Computed values

formula & symmetry & case & functional & result \\
\hline
CuAuF₄ & C2/m, #12 & - & PBEsol+SOC & N(E) within ~0.4 eV of EF 0.511 states/eV per atom; largest local spin magnetic moment μ_spin 0.001 Bohr magnetons \\
Mg₃Ir₂Ag & P4/mmm, #123 & - & LDA & N(E) within ~0.4 eV of EF 0.427 states/eV per atom \\
RhCd2 & P4/mmm & - & r2SCAN & N(E) within ~0.4 eV of EF 0.340 states/eV per atom; maximum zone-centre vibrational frequency of the computational cell 228.7 1/cm \\
CuS & Fm-3m & - & BLYP & N(E) within ~0.4 eV of EF 0.607 states/eV per atom; maximum zone-centre vibrational frequency of the computational cell 259.7 1/cm \\
VPd₂Zn & Cmmm, #65 & - & r2SCAN+SOC & N(E) within ~0.4 eV of EF 0.647 states/eV per atom \\
HgSnSeTe & P3m1, #156 & - & PBEsol & N(E) within ~0.4 eV of EF 0.235 states/eV per atom \\
SnGeSi₈C₂ & Cm, #8 & - & PBEsol & N(E) within ~0.4 eV of EF 0.203 states/eV per atom; G_Hill 41.30 GPa; VRH Young's modulus 107.2 GPa; maximum zone-centre vibrational frequency of the computational cell 714.2 1/cm; formation energy referenced to the P3m1 phases of GeSi₄C and SnSi₄C 7.691 meV atom⁻¹; Hill-averaged Poisson ratio 0.297 \\
La₄Pd₂Zn₃Ag₃ & Fmm2, #42 & - & rev-vdW-DF2 & N(E) within ~0.4 eV of EF 0.744 states/eV per atom \\
La₃P₂S & C2/m, #12 & - & BEEF-vdW & N(E) within ~0.4 eV of EF 0.365 states/eV per atom \\
La6Sb3Se2S & C2/m & +1.5% uniaxial strain along [010] & PBEsol & N(E) within ~0.4 eV of EF 0.468 states/eV per atom; strain-induced change in total energy 3.285 meV atom⁻¹; uniaxial stress (tension positive) 2.237 GPa \\
Cr₂IrAu₅ & I4/mmm, #139 & - & r2SCAN & N(E) within ~0.4 eV of EF 0.562 states/eV per atom; spin polarisation near the Fermi level 67.26 %; maximum zone-centre vibrational frequency of the computational cell 203.4 1/cm; largest local spin magnetic moment μ_spin 3.829 Bohr magnetons; formation energy referenced to the Pm-3m phases of CrIr₃ and CrAu₃ 117.0 meV atom⁻¹ \\
V3ZrS5Te3 & P3m1 & on the lattice of Hf3ZrS5Te3 & LDA & N(E) within ~0.4 eV of EF 0.774 states/eV per atom; spin polarisation near the Fermi level 71.63 %; largest local spin magnetic moment μ_spin 1.316 Bohr magnetons \\
Mg3Y6Cu2Ni & Cmmm & - & AM05 & N(E) within ~0.4 eV of EF 0.869 states/eV per atom \\
TaTiNb4Si4 & P4/m & - & r2SCAN & N(E) within ~0.4 eV of EF 0.471 states/eV per atom \\
Mn₂FeCoAl₈ & I4/mmm, #139 & - & WC & N(E) within ~0.4 eV of EF 0.531 states/eV per atom; spin polarisation near the Fermi level -27.94 %; largest local spin magnetic moment μ_spin 1.029 Bohr magnetons \\
BaSrMg₄Ag₆ & P6/mmm, #191 & - & PBEsol & N(E) within ~0.4 eV of EF 0.472 states/eV per atom \\
TiTa₂Nb₃N₆ & P3m1, #156 & - & optB88-vdW & N(E) within ~0.4 eV of EF 0.311 states/eV per atom \\
MnRu₂Al & R-3m, #166 & - & AM05 & N(E) within ~0.4 eV of EF 0.514 states/eV per atom; largest local spin magnetic moment μ_spin 2.522 Bohr magnetons \\
TiSn₅In₂O₂ & I4/mmm, #139 & - & PBEsol & N(E) within ~0.4 eV of EF 0.551 states/eV per atom; G_Hill 8.49 GPa; VRH Young's modulus 24.30 GPa; maximum zone-centre vibrational frequency of the computational cell 603.2 1/cm; Hill-averaged Poisson ratio 0.432; vL (polycrystal) 3.250 km/s \\
HfZrTaNbGe₂ & C2/c, #15 & - & r2SCAN+SOC & N(E) within ~0.4 eV of EF 0.471 states/eV per atom \\
HfMoZrCN₂ & Cmcm, #63 & - & PBEsol & N(E) within ~0.4 eV of EF 0.527 states/eV per atom \\
NbNiB₄ & Cmmm, #65 & lattice fixed to that of ZrNiB₄ & TM & N(E) within ~0.4 eV of EF 0.409 states/eV per atom \\
MnCoSi₂ & P4/mmm, #123 & - & PBEsol & N(E) within ~0.4 eV of EF 0.379 states/eV per atom \\
Sc₄Ti₂MgZnN₂ & I4/mmm, #139 & - & PBEsol & N(E) within ~0.4 eV of EF 0.700 states/eV per atom; G_Hill 88.83 GPa; VRH Young's modulus 213.9 GPa; maximum zone-centre vibrational frequency of the computational cell 546.0 1/cm; Hill-averaged Poisson ratio 0.204; vL (polycrystal) 7.641 km/s \\
Ru₃Pt & Pm-3m, #221 & - & PBEsol & N(E) within ~0.4 eV of EF 1.023 states/eV per atom; G_Hill 209.0 GPa; VRH Young's modulus 519.0 GPa; maximum zone-centre vibrational frequency of the computational cell 188.7 1/cm; Hill-averaged Poisson ratio 0.242; vL (polycrystal) 6.378 km/s \\
Al₈N₅P₃ & P3m1, #156 & lattice fixed to that of Ga₈N₅P₃ & BEEF-vdW & N(E) within ~0.4 eV of EF 0.034 states/eV per atom \\
Ti3Ta2NbC6 & P-3m1 & - & rSCAN & N(E) within ~0.4 eV of EF 0.284 states/eV per atom \\
NbSn2PtSe8 & P2/m & - & HSE06+D3(BJ) & N(E) within ~0.4 eV of EF 0.228 states/eV per atom \\
Sr₂Zn₃NiSi₄N₂ & C222, #21 & - & r2SCAN & N(E) within ~0.4 eV of EF 0.225 states/eV per atom; maximum zone-centre vibrational frequency of the computational cell 979.1 1/cm; formation energy referenced to the I4/mmm phases of SrNi₂Si₂N and SrZn₂Si₂N -13.09 meV atom⁻¹ \\
Ga₇NP₃Bi₃ & R3m, #160 & - & PBEsol & N(E) within ~0.4 eV of EF 0.221 states/eV per atom \\
Hf₆TeSe₃ & Amm2, #38 & - & SCAN+rVV10 & N(E) within ~0.4 eV of EF 0.382 states/eV per atom; formation energy referenced to the I4/mmm phases of Hf₃Te₂ and Hf₃Se₂ 7.999 meV atom⁻¹ \\
Nb6V4CrFe & C2/m & - & PBEsol & N(E) within ~0.4 eV of EF 1.231 states/eV per atom; G_Hill 29.94 GPa; VRH Young's modulus 85.53 GPa; maximum zone-centre vibrational frequency of the computational cell 271.6 1/cm; formation energy referenced to the Cmmm phases of Nb₃V₂Cr and Nb₃V₂Fe -2.428 meV atom⁻¹; Hill-averaged Poisson ratio 0.428 \\